Calculated properties

Within r²SCAN+rVV10, HfCl4 adsorbed on NH2/NH-terminated amorphous Si3N4 (4.3 NH2/nm², 4.3 NH/nm²) (1.16 nm² surface unit cell) (remark: one patch of a glass that a learned potential made; the slab has a lower form) is found to have a Δμ per cell on adsorption (positive for positive end outward) of -1.10 e Å, a zero-point energy correction to the adsorption energy of 0.05 eV and an entropy of adsorption in the harmonic approximation at 250 °C and 1 bar of -188 J/(mol K).